DFT results

| crystal | symmetry | functional | directionally averaged hole effective mass (harmonic mean) [m0] |
|---|---|---|---|
| trigonal IrSF | P3m1 | MS2 | 1.079 |
| tetragonal Cs2SnCl3Br | I4mm | r2SCAN | 0.224 |